DFT results

compound  system  theory  theoretical band gap [eV]
ZrNb₂C₂  thin (100)-oriented layer, about 10 Å thick (on the ordered crystal's own axes), with B for the outermost C  HISS  0.00